formula	system	functional	remark	result
amorphous InGaZnO₄ cooled from the melt at 3 K/ps	O atom (neighbours Ga at 1.90 Å (which has 4 O), Ga at 2.06 Å (5 O), In at 2.17 Å (5 O), In at 2.27 Å (5 O); 3.26 Å from the defect) at an O vacancy (charge +2; the missing O was bonded to 1 In, 1 Ga and 2 Zn; nearest metals Zn at 2.1 Å, Zn at 2.2 Å, Ga at 2.2 Å, In at 2.3 Å and Ga at 2.9 Å), convolved with a 1 eV broadening function, energies calibrated on the observed peak of ZnO	r²SCAN with a full core hole	such values missed their lab check; a learned potential made the glass	photon energy at which the O K-edge absorption cross section first reaches 0.25 Mb 532.26 eV; O K-edge XAS centroid (528–548 eV) 538.61 eV; X-ray absorption peak energy Ep (O K edge, 1st of 3 peaks) 533.8 eV; energy position of oxygen K-edge XANES peak 2 of 3 537.3 eV; O K-edge absorption peak energy (3rd of 3 peaks) 545.2 eV
β-trisilicon tetranitride	silicon interstitial (Siᵢ), charge -1, spin 1/2, about Cs symmetry, nucleus: N with 3 Si at 1.70 to 1.83 Å, 2.85 Å from the atom with the most spin, mean of 2 alike	PBEsol on HSE06 geometries	-	¹⁴N isotropic hyperfine coupling constant 5.51 MHz; ¹⁴N anisotropic hyperfine constant b (A∥ = a + 2b) 2.27 MHz; ¹⁴N quadrupole coupling constant e²qQ/h -1.96 MHz; atomic spin population (Voronoi partitioning) 0.049 electrons